Crystal; Symmetry; Theory; Lightness (L*); CIELAB a* (+ red, − green); b* (CIELAB color); C*ab
orthorhombic Mo2VTa; Pmma; r2SCAN meta-GGA; 80; -1; 2; 2